DFT results

Compound, Space group, Case, Functional, Remark, Highest zone-center phonon [cm⁻¹]
trigonal Zn2Pt2LaMg, "P-3m1, no. 164", -, PBEsol, without LO-TO splitting, 250
GeSn4C, Cm, at 4.5 GPa, HSE06, without LO-TO splitting, 655
tetragonal MgCs2Cl4, "I4/mmm, no. 139", -, PBEsol, without LO-TO splitting, 274
triclinic CuSc3O6, "P-1, no. 2", +3% (010) biaxial strain, r²SCAN, without LO-TO splitting, 668
rhombohedral InZn2Mg4, "R-3m, no. 166", -, PBEsol, without LO-TO splitting, 245
tetragonal B2PAs, "P-4m2, no. 115", +1.5% (100) biaxial strain, GFN1-xTB (tight binding), without LO-TO splitting, 728
orthorhombic Sn4Pd, "Ccce, no. 68", fixed AuSn4 cell, PBEsol, without LO-TO splitting, 147
tetragonal Mg2CaH6, "P4/mmm, no. 123", "ε_biax = +2.4% in the (110) plane, all other strains zero", LDA, without LO-TO splitting, 1618